Computed values

compound & symmetry & functional & result & experiment \\
\hline
orthorhombic Mn$_{2}$TeO$_{6}$ & Pbcn, #60 & r2SCAN meta-GGA & density 5.78 g/cm³; cohesive energy 4.43 eV/atom; states at Fermi level 0.185 per eV per atom & Mn2TeO6 (trirutile, P42/mnm): density 5.69 g/cm³ (powder, 293 K, pycnometry) \\
tetragonal MnFe$_{4}$N$_{5}$ & I$\bar{4}$, #82 & r2SCAN meta-GGA & density 5.32 g/cm³; cohesive energy 4.78 eV/atom; states at Fermi level 0.271 per eV per atom & - \\
orthorhombic Ti$_{2}$GeO$_{5}$ & Imma, #74 & r²SCAN+U & density 4.25 g/cm³; energy above competing phases 90 meV/atom; states at Fermi level 0.03 per eV per atom & - \\
monoclinic SrNi$_{3}$B$_{3}$ & C2/m, #12 & r2SCAN meta-GGA & density 5.41 g/cm³; energy above competing phases 77 meV/atom; cohesive energy 5.22 eV/atom; states at Fermi level 0.27 per eV per atom & - \\